[DFT-r2SCAN] ferroelectric orthorhombic hafnium dioxide, In atom occupying a Hf lattice site (In_Hf) (remark: this charge state isn't settled): distance from the In atom to its nearest neighbour, O (charge -3) = 2.17 Å, displacement of the In atom from the lattice site (charge -3) = 0.21 Å
[PBEsol (partly with r²SCAN force constants) + T-matrix and Boltzmann transport] 3C-SiC [F-43m], Sr on Si's site, charge +2, 2 unpaired electrons, no free-carrier scattering, 1e20 defects/cm³ (remark: the same calculation in r2SCAN missed its lab check on dopants that give free carriers; the defect's scattering is probably a little low; leaves out scattering by the defect's spin or reorientation; from a small supercell, whose images affect the defect strongly): mean phonon-defect scattering rate from the force-constant change alone (2 THz) = 11 ns⁻¹, mean phonon-defect scattering rate from the force-constant change alone (3 THz) = 170 ns⁻¹, mean phonon-defect scattering rate from the force-constant change alone (4 THz) = 110 ns⁻¹, mean phonon-defect scattering rate from the force-constant change alone (6 THz) = 120 ns⁻¹, mean phonon-defect scattering rate from the force-constant change alone (8 THz) = 160 ns⁻¹, mean phonon-defect scattering rate from the force-constant change alone (12 THz) = 96 ns⁻¹
[ωB97M-V//ωB97X-D3(BJ)] gas-phase ion-pair formation e⁻ + ZrCl3(OEt) → ZrCl2(OEt)⁺ + Cl⁻ + e⁻ (remark: not checked against measurements): thermochemical threshold energy at 0 K = 8.48 eV
[PBE0-D3(BJ)//ωB97X-D3(BJ)] gaseous PH(OMe), name: hydrido(methoxo)phosphorus (remark: not checked against measurements): vertical ionization energy = 8.27 eV, adiabatic ionization energy = 8.01 eV, vertical electron affinity = 0.42 eV, adiabatic electron affinity = 0.74 eV, anion vertical detachment energy = 0.97 eV